When phosphorus substituting for nitrogen (PN) (site 1 of 5) in Ti2Nb4CN5 (P1, No. 1) (1 in 15) is calculated with r²SCAN, the lattice constant a is 4.405 Å, the lattice constant b is 5.406 Å, the lattice constant c is 6.272 Å, the mean distance from the doped site to its 6 nearest neighbours is 2.409 Å and the change in volume per atom is 3.049 %.

We ran r²SCAN on CuSbF6 (P-31c) and found that its lattice constant a is 5.157 Å and its lattice constant c is 9.753 Å.